DFT results

| crystal | symmetry | case | theory | remark | result | measured |
|---|---|---|---|---|---|---|
| Te2Se | P63mc, No. 186 | +1.5% [0001] uniaxial strain | HSE06+D3 | doubtful | direction-averaged hole mass mh (harmonic mean) 0.347 m0 | - |
| Lu2S3 | R-3m, No. 166 | biaxially strained by +2% in the (0001) plane, cell otherwise fixed | r2SCAN+D3(BJ) | - | direction-averaged hole mass mh (harmonic mean) 0.856 m0; E(ε) − E(0) 7.321 meV atom⁻¹; mean in-plane stress σ∥ (positive = tensile) 2.555 GPa | - |
| CsKLaBiS4 | P2/m, No. 10 | in the CsKLaBiSe4 lattice | mBEEF | doubtful | direction-averaged hole mass mh (harmonic mean) 1.054 m0 | - |
| CaZrSeO6 | P312, No. 149 | (11-20) biaxial strain, ε = -0.8% | PBEsol | doubtful | direction-averaged hole mass mh (harmonic mean) 6.518 m0 | - |
| CuSiO3 | Pmma, No. 51 | (001) biaxial strain, ε = -1.6% | mBEEF | not the ground state; doubtful | direction-averaged hole mass mh (harmonic mean) 2.079 m0 | - |
| C6H6AlIO2 | P-1, No. 2 | - | HSE06+D3 | doubtful | direction-averaged hole mass mh (harmonic mean) 3.899 m0 | - |
| MgHgS2 | P3m1, No. 156 | at a pressure of 2 GPa | r²SCAN | - | direction-averaged hole mass mh (harmonic mean) 0.406 m0 | - |
| HfTi2S6 | C2/m, No. 12 | - | GLLB-SC | - | direction-averaged hole mass mh (harmonic mean) 0.324 m0 | - |
| Sc2Al3BN6 | R3 | +3% biaxial strain in the (0001) plane | SOGGA | - | direction-averaged hole mass mh (harmonic mean) 0.723 m0; E(ε) − E(0) 14.60 meV atom⁻¹; mean in-plane stress σ∥ (positive = tensile) 6.941 GPa | - |
| LiO2I | P42/ncm | - | BEEF-vdW | - | direction-averaged hole mass mh (harmonic mean) 0.898 m0 | - |
| RbIBr2 | R-3m, No. 166 | uniaxial ε_[0001] = +2.4%, ε⊥ = 0 | HSE06 | doubtful | direction-averaged hole mass mh (harmonic mean) 2.290 m0 | - |
| CaSn2O5 | C2/c, No. 15 | - | r²SCAN | - | direction-averaged hole mass mh (harmonic mean) 2.233 m0 | - |
| GaAl3P2Sb2 | Amm2, No. 38 | -1% [001] uniaxial strain | r2SCAN+D3(BJ) | - | direction-averaged hole mass mh (harmonic mean) 0.240 m0; E(ε) − E(0) 0.578 meV atom⁻¹; applied uniaxial stress (σ > 0 for tension) -0.757 GPa | - |
| Cd2HgZnS4 | Cm, No. 8 | - | GLLB-SC | - | direction-averaged hole mass mh (harmonic mean) 0.351 m0 | - |
| Mg4ZnCdO6 | C2, No. 5 | +2% [010] uniaxial strain | PBEsol | - | direction-averaged hole mass mh (harmonic mean) 0.928 m0; E(ε) − E(0) 2.699 meV atom⁻¹; applied uniaxial stress (σ > 0 for tension) 4.466 GPa | - |
| Na2Sb2TeSe3 | P1, No. 1 | - | r²SCAN | doubtful | direction-averaged hole mass mh (harmonic mean) 0.491 m0 | - |
| Cd8SeS3Te4 | C2, No. 5 | in the Hg8SeS3Te4 lattice | r²SCAN | - | direction-averaged hole mass mh (harmonic mean) 0.264 m0 | - |
| Sr2MnWO6 | P21/c, No. 14 | (100) biaxial strain, ε = +2.4% | PBEsol | not the ground state; doubtful: the gap is so narrow that the bands may be inverted | direction-averaged hole mass mh (harmonic mean) 0.745 m0 | - |
| chalcopyrite AgInS2 | I-42d, No. 122 | -1.5% [110] uniaxial strain | PBEsol | doubtful: the gap is so narrow that the bands may be inverted | direction-averaged hole mass mh (harmonic mean) 0.151 m0 | - |
| In2HfCl6 | P-3m1, No. 164 | - | LDA | - | direction-averaged hole mass mh (harmonic mean) 0.812 m0 | - |
| MgBeSnPbP4 | Aem2, No. 39 | - | SCAN | doubtful | direction-averaged hole mass mh (harmonic mean) 0.268 m0 | - |
| In3P2As | I-4m2, No. 119 | - | PBEsol | doubtful: the gap is so narrow that the bands may be inverted | direction-averaged hole mass mh (harmonic mean) 0.052 m0 | - |
| rhombohedral Se | R-3, No. 148 | at a pressure of 3 GPa | r2SCAN+D3(BJ) | doubtful | direction-averaged hole mass mh (harmonic mean) 0.822 m0 | Se (trigonal, P3121) at ambient pressure: hole mass = 1.4 m_e (density-of-states) |
| NaBaTiBiO6 | F-43m | +1% biaxial strain in the (001) plane | SCAN+rVV10 | doubtful | direction-averaged hole mass mh (harmonic mean) 1.335 m0 | - |
| Kr | Fm-3m, No. 225 | - | mBEEF | doubtful | direction-averaged hole mass mh (harmonic mean) 2.906 m0 | - |
| Bi3SbO2S4 | Cm, No. 8 | at a pressure of 3 GPa | LDA | - | direction-averaged hole mass mh (harmonic mean) 1.468 m0 | - |
| NaAg3HfTe4 | P-43m | - | GLLB-SC | - | direction-averaged hole mass mh (harmonic mean) 0.532 m0 | - |
| C6H18B3Cl6N3Pb3 | R3c, No. 161 | - | r2SCAN+D3(BJ) | doubtful | direction-averaged hole mass mh (harmonic mean) 1.894 m0 | - |
| cubic CdSe | F-43m, No. 216 | +0.75% [111] uniaxial strain | PBEsol | - | direction-averaged hole mass mh (harmonic mean) 0.140 m0; E(ε) − E(0) 0.262 meV atom⁻¹; applied uniaxial stress (σ > 0 for tension) 0.454 GPa | unstrained CdSe (P63mc): hole mass = 0.6 m_e |
| NaBaP | F-43m, No. 216 | - | r²SCAN | doubtful | direction-averaged hole mass mh (harmonic mean) 1.454 m0 | - |
| Y2WO6 | C2/m | - | PBEsol | doubtful | direction-averaged hole mass mh (harmonic mean) 2.501 m0 | - |
| BaCaBiBr | R-3m, No. 166 | - | r²SCAN | - | direction-averaged hole mass mh (harmonic mean) 1.518 m0 | - |